Ta3CSe3 (R-3) / r2SCAN+rVV10 / calculated SOC-corrected band gap: 0.00 eV
monoclinic K₃Cu₈Te₂S₄ (C2/m, monoclinic) / r2SCAN / calculated SOC-corrected band gap: 0.00 eV
cubic In₃SeS₃ (I-43m, cubic) / HSE06 / calculated SOC-corrected band gap: 0.00 eV
tetragonal ScAu₄Zn₃ (P4/mmm, tetragonal) / r2SCAN / calculated SOC-corrected band gap: 0.00 eV
Hf3CuC (Cmcm) / r2SCAN / calculated SOC-corrected band gap: 0.00 eV
rock-salt CdTe (Fm-3m) / HSE06 / calculated SOC-corrected band gap: 0.00 eV; vs experimental value: CdTe (F-43m): band gap = 1.45 eV (bulk)
tetragonal Ti₃CrPt₁₂ (P4/mmm, tetragonal) / r2SCAN / calculated SOC-corrected band gap: 0.00 eV
monoclinic Ta₂Te₃ (P2₁/m, monoclinic) / HSE06 / calculated SOC-corrected band gap: 0.00 eV